Q: What does rigid-ion Morse (force field) give for Ruddlesden-Popper dibarium stannate (-3.6% biaxial strain parallel to (001))?
A: The E_strained − E_unstrained is 32.85 meV atom⁻¹ and the mean in-plane stress (negative in compression) is -9.727 GPa.

Task: estimate the PET-MAD-S 1.6 (machine-learned potential) result for hexagonal tantalum diboride (under +1.12% shear between [11-20] and [1-100]).
Answer: E_strained − E_unstrained 0.734 meV atom⁻¹ and shear stress τ 2.255 GPa

Task: estimate the SevenNet-0 (machine-learned potential) result for orthorhombic AgK2Se4V (Fddd) (-2% biaxial strain parallel to (001)).
Answer: E_strained − E_unstrained 2.358 meV atom⁻¹ and mean in-plane stress (negative in compression) -0.647 GPa

Task: estimate the SevenNet-l3i5 (machine-learned potential) result for tetragonal Fe2MnNi2 (I4mm) (uniaxial [001] strain of +2%).
Answer: E_strained − E_unstrained 2.161 meV atom⁻¹ and uniaxial normal stress (compression negative) 3.579 GPa

Q: What does PET-OMat-S (machine-learned potential) give for orthorhombic ordered Sn0.75Si0.25O2 (Pmmm) (-1% biaxial strain parallel to (010))?
A: The E_strained − E_unstrained is 3.421 meV atom⁻¹ and the mean in-plane stress (negative in compression) is -4.871 GPa.

Task: estimate the PET-OMat-S (machine-learned potential) result for hexagonal Fe4HfTa (P63mc) (+0.75% biaxial strain parallel to (0001)).
Answer: E_strained − E_unstrained 0.936 meV atom⁻¹ and mean in-plane stress (negative in compression) 1.501 GPa

Task: estimate the optB88-vdW result for orthorhombic MoSi6W2 (C222) (under uniaxial strain of -1.5% in the [001] direction, other dimensions fixed).
Answer: E_strained − E_unstrained 3.908 meV atom⁻¹ and uniaxial normal stress (compression negative) -6.206 GPa

Q: What does PET-OMat-S (machine-learned potential) give for θ-CuGa2 ((001) plane strained biaxially by +4.5%, remaining dimensions unchanged)?
A: The E_strained − E_unstrained is 26.67 meV atom⁻¹ and the mean in-plane stress (negative in compression) is 5.338 GPa.

Q: What does DFT (PBEsol) give for trigonal CGeSiSn (P3m1) (+0.8% biaxial strain parallel to (0001)) (remark: doubtful: it includes the strain energy of another functional's geometry)?
A: The E_strained − E_unstrained is 6.520 meV atom⁻¹.

Task: estimate the DFT (PBEsol) result for rhombohedral AlGaInO6Sc (R3) (uniaxial [0001] strain of -0.75%).
Answer: E_strained − E_unstrained 0.518 meV atom⁻¹ and uniaxial normal stress (compression negative) -1.833 GPa

Q: What does r2SCAN meta-GGA give for cubic TiSiO4 (titanium orthosilicate) (F-43m) (under +1.2% shear between [110] and [001]) (remark: doubtful: it includes the strain energy of another functional's geometry)?
A: The E_strained − E_unstrained is 0.376 meV atom⁻¹.

Q: What does r2SCAN meta-GGA give for trigonal ordered In0.5Ga0.5Sb (P3m1) (+2% biaxial strain parallel to (0001))?
A: The E_strained − E_unstrained is 7.253 meV atom⁻¹ and the mean in-plane stress (negative in compression) is 2.005 GPa.